Calculated properties

crystal & space group & functional & mh at 3° to the (100) plane normal [m_0] \\
\hline
C₁₂H₁₇ClN₂OS & P1̄ & r2SCAN+rVV10 & 44 \\